* Sc2S3 (space group R-3c): HSE calculated least direct gap 2.80 eV [experimental value: Sc2S3 (Fddd): band gap 2.8 eV]
* PrKSiS4 (space group #4): DD-RSH-CAM (remark: 4f levels left out) calculated band gap 4.52 eV
* AlFe2AgTe4 (space group #121), (102) face: r²SCAN+rVV10 surface energy 0.46 J/m²
* KCrF3 (space group C2/m): r²SCAN+U bulk modulus 55 GPa
* OsNaO3 (space group #62): r²SCAN formation energy -1.46 eV per atom
* Ga4Ir2Mn (space group #166): r²SCAN (remark: the magnetic order is undecided) net magnetic moment 0.49 μB per atom
* Mn2Mg (space group #194), double counting: fixed, bands: pbesol, kelvin: 600: PBEsol+DMFT at 600 K with a fixed double counting magnetic ions' share of the states at the poorer edge of the gap by DMFT, taken as 0 if there is no gap or a wide band sets it 0.00 %, mean lasting moment of the Mn atoms by DMFT 3.19 μB
* Al3GaSb4 (space group #215): HSEsol calculated band gap 1.09 eV